Simulation summary

DFT (LDA) run on tetragonal PdNiGe (P4/nmm), Ga atom occupying a Ni lattice site, dopant: Ga, 12.5% finished: DOS near EF (about ±0.4 eV) = 0.426 states/eV per atom
HISS run on hexagonal K6AsBi (P-6m2), (11-20) facet, 8.9 Å slab finished: electron affinity χ = 2.55 eV